First-principles data

When a $\mathrm{P_{Al}}$ center in sapphire (Al$_2$O$_3$) (charge -1, spin 1/2, about C3 symmetry, nucleus: Al with 6 O at 1.79 to 2.06 Å, 2.96 Å from the atom with the most spin, mean of 3 alike) is calculated with PBEsol on HSE06 geometries (remark: the isotropic part lacks core polarization), the a$_{iso}$(²⁷Al) is 4.69 MHz and the b(²⁷Al) = (A$_∥$ − A$_{iso}$)/2 is 0.67 MHz.